{"formula": "wz-Al0.75Sc0.25N:Ca,Ti with 8.33% Ca and 8.33% Ti as percentages of all cation sites", "case": "stress-free, one quasi-random Al28Sc12Ti4Ca4N48 cell", "xc": "HSE06 on r2SCAN+rVV10 geometries", "remark": "this method missed its lab check", "calculated band gap Eg (counting any defect levels) [eV]": 2.8}
{"formula": "MoO2Cl2* dissociation to MoOCl2* + O* on C2H5/Mo(110) with 3.6 C2H5 species/nm²", "case": "1.12 nm² cell", "xc": "harmonic transition-state theory on RPBE//rev-vdW-DF2", "remark": "the layer rearranges into a higher form than its reference, and a lower one may exist; may be too fast, as any rise to the separated fragments isn't counted", "log10(sr) at 300 °C, with sr the reactive sticking coefficient without blocking by the layer": 0.0}
{"formula": "monoclinic zirconium oxide", "sg": "#14", "case": "molybdenum incorporated on the zirconium sublattice (Mo_Zr), charge -1, spin 3/2, about C1 symmetry, nucleus: O with 2 Zr at 2.04 to 2.08 Å and 1 Mo at 2.06 Å, 2.06 Å from the atom with the most spin", "xc": "hybrid DFT (HSE06)", "smallest-magnitude principal value of the ¹⁷O hyperfine tensor [MHz]": -0.62, "¹⁷O A-tensor eigenvalue of intermediate magnitude [MHz]": -2.32, "¹⁷O A-tensor eigenvalue of largest magnitude [MHz]": 3.91, "core correction A1c to the ¹⁷O Fermi-contact hyperfine coupling [MHz]": 1.17}
{"formula": "cubic elemental silicon", "sg": "#227", "case": "gallium interstitial at the 90° Shockley partial, Burgers vector 1/6⟨112⟩, line along ⟨110⟩, glide plane (111), core structure: glide set, with the double-period reconstruction, one defect per 15.4 Å of line", "xc": "DFT (r2SCAN)", "remark": "this method missed its lab check", "binding energy to the dislocation in charge state +1 (positive = attractive) [eV]": 1.21}
{"formula": "fluorinated monoclinic HfO2(-111) surface at a F coverage of 18.3 nm⁻²", "case": "reaction Hf* + THF(g) → Hf(THF)* at a top Hf atom (originally bonded to 6 F; already out on the surface, 6.3 Å from its lattice site), in a rebuilt form of the surface, 1.31 nm² cell", "xc": "RPBE//r2SCAN+rVV10", "remark": "not checked against measurements; a state may be metastable; the surface has many rebuilt forms, and lower ones may exist; the surface is metastable, as it has a lower form", "ligand-uptake reaction energy [eV]": 0.03}
{"formula": "Fe", "sg": "Im-3m", "case": "in shear on (123) along [-1-11], other stresses relaxed", "xc": "RPBE", "remark": "functionals differ widely for this metal", "true (Cauchy) shear stress when sheared by 1.4% [GPa]": 0.90, "true (Cauchy) shear stress when sheared by 3.5% [GPa]": 2.11, "true (Cauchy) shear stress when sheared by 7% [GPa]": 3.68, "true (Cauchy) shear stress when sheared by 10.5% [GPa]": 4.94, "true (Cauchy) shear stress when sheared by 12.2% [GPa]": 5.33, "true (Cauchy) shear stress when sheared by 14% [GPa]": 5.40}
{"formula": "SiF3-OH + H2O (H3PO4-assisted) in water, Si-O bond cleavage", "case": "3 further explicit waters, etchant at 1 mol/L, associative path", "xc": "PBE0-D3(BJ)/SMD//B3LYP-D4", "remark": "this method missed its lab check", "Gibbs energy of activation at 25 °C taken as the largest increase from the reactants or any preceding minimum [kJ/mol]": 36.6, "log10 of the per-bond transition state theory rate in s⁻¹ at 25 °C in 1 M etchant": 6.4}
{"formula": "(10-10) LaCl3 surface", "case": "reaction La(tfac)2* + Cl* → La vacancy + LaCl(tfac)2(g) (tfac = trifluoroacetylacetonate) at a top La atom (originally bonded to 8 Cl), 1.96 nm² cell", "xc": "rev-vdW-DF2//r2SCAN+rVV10", "remark": "not checked against measurements", "desorption energy of the etching product [eV]": 3.94}
{"formula": "reaction Co(Me-amd)2(g) → Co(s) + C2H4(g) + C2H2(g) + 4 HCN(g) + 4 H2(g)", "case": "Me-amd: N,N'-dimethylacetamidinate", "xc": "r2SCAN+rVV10//rev-vdW-DF2", "remark": "this method missed its lab check, putting depositions too far uphill", "electronic energy of reaction [eV]": 10.03, "thermodynamic driving force as ΔG of reaction at 200 °C, each gas at 1 bar [eV]": 2.73, "thermodynamic driving force as ΔG of reaction at 300 °C, each gas at 1 bar [eV]": 1.48, "thermodynamic driving force as ΔG of reaction at 400 °C, each gas at 1 bar [eV]": 0.22}
{"formula": "single Mg atom on a pristine 2D InSe sheet, one monolayer thick and freestanding", "xc": "r2SCAN+rVV10", "remark": "this method missed its lab check; may not be converged; a lower state that displaces an atom of the sheet isn't counted", "−ΔE_ads at the most stable site, relative to the free atom [eV]": 0.49, "energy change on moving one Mg atom from the bulk to its most stable site [eV]": 1.32}
{"formula": "reaction SiH2C(CH3)(NCH3)2* → Me-amd* + SiH2* on Ni/Si-terminated NiSi(010) (axes b < a < c)", "case": "Me-amd: N,N'-dimethylacetamidinate", "xc": "harmonic transition-state theory on rev-vdW-DF2", "remark": "this method missed its lab check on barriers", "log10(k1/s⁻¹), forward step, T = 200 °C": 9.7, "log10(k1/s⁻¹), forward step, T = 300 °C": 10.3, "log10(k1/s⁻¹), forward step, T = 400 °C": 10.7, "base-10 logarithm of the per-site reverse rate constant in s⁻¹ at 300 °C and unit coverages": 1.9}
{"formula": "the reaction Al(C2H5)F2* → AlF2* + C2H5* on Al-terminated D023-ZrAl3(110)", "xc": "optB88-vdW//rev-vdW-DF2", "remark": "this method puts whole depositions too far uphill", "reaction energy at infinite separation of the adsorbed species [eV]": 0.48}
{"formula": "gaseous CHFClBr", "case": "name: bromochlorofluoromethane", "xc": "binary-encounter-Bethe (BEB) theory on G0W0 levels//ωB97X-D3(BJ)", "remark": "this method missed its lab check", "peak electron-impact total ionization cross section (TICS) [Å²]": 10.4}
{"formula": "Mg diffusion along the Σ17 (410)[001] symmetric tilt grain boundary in fcc Cu", "xc": "DFT (PBEsol)", "remark": "the same calculation in r2SCAN missed its lab check", "E(substitutional Mg) − E(most stable Mg state there) [eV]": 0.00, "energy of the Mg–vacancy complex on Cu sites above the most stable Mg configuration there [eV]": 0.48, "Mg interstitial(cy) energy relative to the Mg ground-state configuration there [eV]": 0.35}
{"formula": "sodium-doped ZnSe (F-43m) with a dopant concentration of 6.9×10²⁰ atoms/cm³ (3.12% of the zinc replaced)", "case": "periodic array of neutral dopants, at the undoped r2SCAN lattice, no spin-orbit coupling", "xc": "DFT (r2SCAN)", "remark": "the same calculation in HSE06 missed its lab check", "calculated carrier-induced bandgap shift at matched hole density (undoped host, uniform neutralising background) [eV]": 0.019, "absorption-edge upshift ΔE (undoped host + jellium, same hole concentration p) [eV]": 0.290, "Drude effective mass of the pure host with as many valence-band holes on a homogeneous negative background [m_e]": 0.698, "unscreened ħω_p (undoped host, same hole concentration in jellium) [eV]": 1.16}
{"formula": "monoclinic hafnium dioxide", "sg": "#14", "case": "pair made of barium incorporated on the hafnium sublattice and tantalum incorporated on the hafnium sublattice (Ba_Hf–Ta_Hf), charge -2, spin 1/2, about C1 symmetry, nucleus: O with 3 Hf at 2.02 to 2.40 Å, 1 O at 2.32 Å and 1 Ta at 2.35 Å, 2.35 Å from the atom with the most spin", "xc": "hybrid DFT (HSE06)", "smallest-magnitude principal value of the ¹⁷O hyperfine tensor [MHz]": 1.41, "¹⁷O A-tensor eigenvalue of intermediate magnitude [MHz]": 3.85, "¹⁷O A-tensor eigenvalue of largest magnitude [MHz]": -6.28, "core correction A1c to the ¹⁷O Fermi-contact hyperfine coupling [MHz]": 0.69}